* clean Si(001)-(2×1), reaction GeCl2(g) → GeCl2* (addition to dangling bonds; the Ge atom bridges the two sites) at neighbouring atoms of two dimers in one row (bare Si and bare Si), periodic surface cell, 2.36 nm²: rev-vdW-DF2//r²SCAN+rVV10 (remark: not checked against measurements; a state with two lone dangling bonds may have a lower, spin-polarized form) reaction energy (from the separated reactants to the product) -1.47 eV
* the reaction Ir(cod)(Cp)* → Ir(cod)* + (Cp)* on Ir(211), cod: 1,5-cyclooctadiene: r²SCAN+rVV10//rev-vdW-DF2 (remark: this method puts whole depositions too far uphill) reaction energy (each species adsorbed separately) -4.04 eV
* Al(C2H5)* + H* → Al* + C2H6* on the Al-terminated RuAl(100) surface: r²SCAN+rVV10//rev-vdW-DF2 (remark: this method puts whole depositions too far uphill) reaction energy (each species adsorbed separately) -0.34 eV
* CHC(a) → C2(a) + H(a) on the Si-terminated (10-12) face of TaSi2: RPBE//rev-vdW-DF2 (remark: not checked against measurements) reaction energy (each species adsorbed separately) 0.87 eV
* adsorbed NH3 + adsorbed I → adsorbed NH2 + adsorbed HI on Si-terminated NbSi2(10-12): optB88-vdW//rev-vdW-DF2 (remark: not checked against measurements) reaction energy (each species adsorbed separately) 0.91 eV
* CHCHCHC(a) → CHCHC(a) + CH(a) on the ruthenium (0001) surface: optB88-vdW//rev-vdW-DF2 (remark: not checked against measurements) reaction energy (each species adsorbed separately) -0.03 eV
* reaction Ni(tmeda)Cl2* + SiH3* → Ni(tmeda)Cl* + SiH3Cl* on Ni-terminated δ-Ni2Si(100) (axes b < a < c), tmeda: tetramethylethylenediamine: RPBE//rev-vdW-DF2 (remark: this method puts whole depositions too far uphill) reaction energy (each species adsorbed separately) -0.51 eV
* the reaction cyclo[CCCCH(O)CHCH]* → CCHCHCH(O)CC* on Mo(321): rev-vdW-DF2 (remark: not checked against measurements) reaction energy (each species adsorbed separately) -0.53 eV
* surface reaction Ta(CH3)3Cl2* + Al* → Ta(CH3)3Cl* + AlCl* on the Al-terminated Al3Ta(110) surface: rev-vdW-DF2 (remark: this method puts whole depositions too far uphill; an adsorbed state has a lower form, perhaps behind a barrier) reaction energy (each species adsorbed separately) -1.54 eV
* hydroxyl-covered α-Al2O3(0001) surface bearing 15.3 bridging OH groups nm⁻², reaction O-H* + Hf(NEtMe)4 → O-Hf(NEtMe)3* + HNEtMe (first ligand exchange), periodic surface cell, 1.37 nm²: rev-vdW-DF2//r²SCAN+rVV10 (remark: not checked against measurements; other bonds change too) reaction energy (from the separated reactants to the separated products) -1.56 eV
* a-SiO2 with an OH site density of 4.1 sites/nm², reaction O-[C2H6ClSi]* + MoCl5 → O-MoCl4* + [C2H6ClSi]Cl at a full inhibitor layer of dichlorodimethylsilane (bound by SiMe2Cl2 + H* → SiC2H6Cl* + HCl; 2.8 per nm²), less one molecule per cell,, simulation cell cross-section 1.45 nm²: HSE06-D3(BJ)//r²SCAN+rVV10 (remark: not checked against measurements; one patch of a glass that a learned potential made; the slab has a lower form) reaction energy (from the separated reactants to the adsorbed products) 0.05 eV, reaction energy (from the separated reactants to the separated products) -0.14 eV
* Ti(C2H5)Br3* → TiBr3* + C2H5* on Al-terminated Al3Ti(110): r²SCAN+rVV10//rev-vdW-DF2 (remark: this method puts whole depositions too far uphill; may include the slab's own magnetism; the program warned about an electronic state) reaction energy (each species adsorbed separately) 0.18 eV